LAK with a full core hole on r²SCAN geometries predicts that an O atom (neighbours Zn at 2.00 Å (which has 4 O), In at 2.13 Å (5 O), In at 2.19 Å (6 O), In at 2.20 Å (5 O)) in amorphous InZnO_x (In/Zn = 1/2) (pristine structure from quench run 4, 1 eV line broadening, absolute energy scale set by the measured peak of ZnO) (remark: such values missed their lab check; a learned potential made the glass) has an O K-edge onset energy (σ = 0.25 Mb) of 531.68 eV, an O K-edge absorption centroid position in the 528–548 eV window of 538.53 eV, an O K-edge XANES peak energy (peak 1 of 3) of 533.3 eV, a photon energy of O K-edge absorption peak 2 of 3 of 537.1 eV and a hν at O K-edge XAS peak 3 of 3 of 539.6 eV.